When TiVC (I-42d) is calculated with PBEsol, the formation energy is -0.59 eV per atom.

When iron at the titanium position (site 2 of 2) in Zr4Ti3N7 (P-1) (1 in 6) is calculated with r²SCAN, the substitution energy is 3.50 eV.

When Ba5CaSi12 (Cm) (close pair) is calculated with HSE06, the density of states within about 0.4 eV of the Fermi level is 0.417 states/eV per atom.

We ran PBEsol on a neutral vanadium-on-chromium antisite in V6CrGe (Pm-3) (32-atom cell) and found that its density of states within about 0.4 eV of the Fermi level is 0.943 states/eV per atom.

We ran HSE06 on aluminum at the indium position in Ag2In2S3Se (C2) (1 in 12) and found that its theoretical widest gap near the Fermi level is 1.477 eV and its theoretical gap between filled and empty levels is 1.477 eV.

We ran rVV10 on W3Mo2S10 (Cm) (remark: without LO-TO splitting) and found that its highest zone-center phonon is 428 cm⁻¹.

Measurements on bulk MgF2 (P42/mnm) find an optical gap of 11.8 eV (single crystal). We ran LDA on the (100) face of sellaite (MgF2) (13.9 Å film) and found that its theoretical smallest direct gap is 6.543 eV.

When Zr4N5 (C2/m) is calculated with r²SCAN, the density of states within about 0.4 eV of the Fermi level is 0.202 states/eV per atom.

We ran PBEsol on neutral hydrogen in an interstitial position in Al3As2Sb (Pm) (48-atom cell, from the pure elements) and found that its formation energy is 1.25 eV.

When Zr2SeTe3 (P-3m1) is calculated with HSE06+D3(BJ), the density of states within about 0.4 eV of the Fermi level is 0.137 states/eV per atom.

We ran PBEsol on LaIr2Al3 (Cmcm) and found that its density of states within about 0.4 eV of the Fermi level is 0.465 states/eV per atom.

When bromine at the oxygen position in cubic Sc2O3 (1 in 24) is calculated with MACE-MPA-0 (machine-learned potential), the substitution energy is 5.03 eV.

When cadmium at the gallium position in Na5GaGe2 (P2_1/m) (1 in 4) is calculated with r²SCAN, the lattice constant a is 5.609 Å, the lattice constant b is 9.222 Å, the lattice constant c is 8.298 Å, the mean distance from the doped site to its 2 nearest neighbours is 2.511 Å and the change in volume per atom is 1.225 %.

When MgCd5S4Te2 (P3m1) is calculated with HSE06, the theoretical widest gap near the Fermi level is 0.785 eV and the theoretical gap between filled and empty levels is 0.785 eV.

When a neutral vacancy on the indium sublattice (next to 1 In and 3 Te) in a sheet of In2TeSe (36-atom cell) is calculated with r²SCAN (remark: doubtful), the work function is 5.87 eV.

We ran vdW-DF-C09 on a sheet of Nb2CSe2 (P-3m1) (2 layers) and found that its density of states within about 0.2 eV of the Fermi level is 0.195 states/eV per atom.

When niobium at the zirconium position in ZrRh3Zn2 (P-3m1) (1 in 6) is calculated with PET-OMat-S (machine-learned potential), the substitution energy is 0.89 eV.

We ran LDA on the (10-10) face of C14 TiCr2 (P6_3/mmc) (4.2 Å film) (remark: doubtful: it includes the strain energy of another functional's geometry) and found that its surface energy is 3.26 J/m².

When a neutral titanium-on-aluminum antisite in Ti3Nb2Al2C3 (R-3m) (40-atom cell) is calculated with HSE06, the density of states within about 0.4 eV of the Fermi level is 0.295 states/eV per atom.

When Zr4NbPd3 (P4/mmm) is calculated with LDA, the theoretical band gap is 0.00 eV.

When a (100) surface slab of BaPdGe3 (about 9 Å thick, with Pt for the outermost Pd) is calculated with HSEsol, the work function is 3.92 eV.

We ran r²SCAN on the (001) face of AuSn3Sb (P2_1/c) (5.9 Å film) and found that its surface energy is 0.35 J/m².

When the (10-10) face of MoCo5 (P-62m) (15.1 Å film) is calculated with LDA (remark: doubtful: it includes the strain energy of another functional's geometry), the surface energy is 3.69 J/m².

We ran GFN1-xTB (tight binding) on Ge2Si3C5 (P1) and found that its density of states within about 0.4 eV of the Fermi level is 0.148 states/eV per atom.